Computed values

Within HSE06 on r2SCAN geometries, AlSb (F-43m) with 6.25% of the Al atoms replaced by Si (1.1×10²¹ cm⁻³) (periodic doping, neutral charge state, lattice vectors held at pristine r2SCAN+rVV10 values, SOC off) (remark: not checked against measurements; its carriers are neither clearly free nor bound) is found to have an energy of the conduction valley at L relative to the band edge (undoped host) of 0.191 eV and an energy of the conduction valley at Γ relative to the band edge (undoped host) of 0.524 eV.